DFT results

Formula & Symmetry & Theory & Remark & Enthalpy of formation [eV atom⁻¹] \\
\hline
CuNa4KO2Se & P4/mmm, tetragonal & N12 & - & -0.99 \\
Mg2Ge3S3Se2 & R-3m, rhombohedral & PET-MAD-S 1.6 (machine-learned potential) & - & -0.71 \\
Al2AgO3Cl & Cm, monoclinic & WC & doubtful: it includes the strain energy of another functional's geometry & -2.06 \\
MgGa2Zn2 & I4/mmm & HSE06 & - & -0.04 \\
SnZrHf2Se8 & C2/m, monoclinic & HSE06 & doubtful: it includes the strain energy of another functional's geometry & -1.20 \\
Au3Ca2Si & R-3m, rhombohedral & PBEsol & - & -0.62 \\
LiZnP & P4/nmm & PET-OMat-S (machine-learned potential) & - & -0.47 \\
PdMnSr4O6 & C2/m, monoclinic & HSE06 & doubtful & -2.29 \\
Rb2Mg2AsBi & P4mm, tetragonal & r²SCAN & - & -0.70 \\
Nb5CN4 & P-6m2, hexagonal & vdW-DF-cx & - & -1.35 \\
HfLa2N & Immm, orthorhombic & r2SCAN+D3(BJ) & - & -0.81 \\
GaAgZr2 & P4/mmm, tetragonal & HSE06 & - & -0.31 \\
SnZnCs2Cl6 & Fm-3m, cubic & vdW-DF-cx & doubtful: it includes the strain energy of another functional's geometry & -1.80 \\
Ruddlesden–Popper antiperovskite Li7O2Br3 & - & WC & - & -1.83 \\
GaCuMo4 & I422, tetragonal & TPSS & doubtful: it includes the strain energy of another functional's geometry & 0.15 \\
GaAgMg2Se4 & I-42m, tetragonal & PBEsol & - & -0.81 \\